Computed values

GdRhBiH$_2$ (P6$_3$/mmc, #194) / r2SCAN / net moment: 0.0 μB per atom
LiMnAs (P4$_2$/mmc, #131) / r2SCAN / net moment: 0.0 μB per atom
Fe$_5$Si$_3$ (P6$_3$/mcm, #193) / PBE / net moment: 1.0 μB per atom [experiment: saturation moment per atom = 0.606 μB (D8_8 (Mn5Si3 type), 0 K)]
RhPt7B (I4mm) / r2SCAN / net moment: 0.2 μB per atom
CrVAsO$_6$ (C2, #5) / r2SCAN / net moment: 0.0 μB per atom
Cs$_2$AlIO$_6$ (Fm$\bar{3}$m, #225) / r²SCAN+rVV10 / net moment: 0.0 μB per atom
ScMoI$_2$Br$_4$ (Pmma, #51) / r²SCAN+U+rVV10 / net moment: 0.0 μB per atom
Ra$_2$SiO$_4$ (P$\bar{3}$m1, #164) / r2SCAN / net moment: 0.0 μB per atom
FeNiGe (P$\bar{6}$2m, #189) / r2SCAN / net moment: 0.0 μB per atom
NaLi5P2 (P4/mmm) / LAK / net moment: 0.0 μB per atom
Sm$_2$Pt$_2$Ag (P4/mbm, #127) / r2SCAN (remark: 4f moments left out) / net moment: 0.0 μB per atom
AuInBr$_4$ (C2/c, #15) / PBE / net moment: 0.0 μB per atom
Sc$_2$CF$_2$ (P$\bar{3}$m1, #164) / r2SCAN / net moment: 0.0 μB per atom
potassium hexachlorohafnate (P$\bar{3}$1m, #162) / HSEsol / net moment: 0.0 μB per atom
MnCr$_5$O$_{16}$ (P$\bar{1}$, #2) / r²SCAN+U / net moment: 0.0 μB per atom
antiperovskite Lu$_3$InN (Pm$\bar{3}$m, #221) / PBEsol / net moment: 0.0 μB per atom
UNi2Al3 (P6/mmm) / r2SCAN / net moment: 0.0 μB per atom
BaPdC$_2$ (P4/nmm, #129) / r2SCAN / net moment: 0.0 μB per atom
Y2Pt3Al (R-3m) / r2SCAN / net moment: 0.0 μB per atom
ZrVCo (Pnma) / PBEsol / net moment: 0.0 μB per atom
ZrTaAlB$_6$ (P$\bar{6}$m2, #187) / r2SCAN / net moment: 0.0 μB per atom
InNbS$_2$ (P$\bar{6}$m2, #187) / r²SCAN+rVV10 / net moment: 0.0 μB per atom
SrNbO2N (Pmc21) / r²SCANh / net moment: 0.0 μB per atom
cesium trivanadate (P$\bar{3}$m1, #164) / r2SCAN / net moment: 0.0 μB per atom
AgFe$_3$O$_6$ (P6$_3$/mcm, #193) / r²SCAN+U (remark: the magnetic order is undecided) / net moment: 0.7 μB per atom
LiFe2O3 (C2/m) / r²SCAN+U / net moment: 0.0 μB per atom
cubic Laves phase GdIr$_2$ / PBE / net moment: 2.3 μB per atom [experiment: saturation moment per atom = 2.28 μB (cubic Laves)]
SrEuSiO$_4$ (Cmcm, #63) / r2SCAN (remark: the magnetic order is undecided) / net moment: 1.0 μB per atom
Sc$_2$FeSi$_2$ (Immm, #71) / r2SCAN / net moment: 0.0 μB per atom
Fe2MoO4 (Imma) / r²SCAN+U / net moment: 0.1 μB per atom [experiment: Fe2MoO4 (inverse spinel, Fd-3m): saturation moment per atom = 0.0257 μB (0 K)]
MgVO$_2$ (R$\bar{3}$m, #166) / HSE06 / net moment: 0.0 μB per atom
manganese orthosilicate olivine / r²SCAN+U / net moment: 0.0 μB per atom